{"compound": "one Bi atom on free-standing monolayer 1H-WSe2 with one W vacancy", "method": "RPBE on r2SCAN+rVV10 geometries", "remark": "not checked against measurements; assumes that the spin changes freely; leaving the opening costs more", "activation energy for penetration of the sheet from its lowest-energy site [eV]": 2.22}
{"compound": "one Rh atom on substrate-free monolayer 1H-MoTe2 with an isolated O_Te point defect in the top Te sublayer", "method": "rev-vdW-DF2 on r2SCAN+rVV10 geometries", "remark": "not checked against measurements", "activation energy for penetration of the sheet from its lowest-energy site [eV]": 1.11}
{"compound": "one Zn atom on free-standing monolayer 1T-SnS2 with one S vacancy in the upper face", "method": "HSE06+rVV10 on r2SCAN+rVV10 geometries", "remark": "not checked against measurements; may not be converged; a lower state that displaces an atom of the sheet isn't counted", "activation energy for penetration of the sheet from its lowest-energy site [eV]": 1.64}
{"compound": "Ti single atom on pristine 1T-phase PtS2 monolayer, free-standing", "method": "rev-vdW-DF2 on r2SCAN+rVV10 geometries", "remark": "not checked against measurements; may not be converged", "activation energy for penetration of the sheet from its lowest-energy site [eV]": 2.29}